First-principles data

[HSE06] AlCoMn2(110) (No. 99), 4.0-Å-thick slab (remark: doubtful: it includes the strain energy of another functional's geometry): E_surf = 1.34 J/m2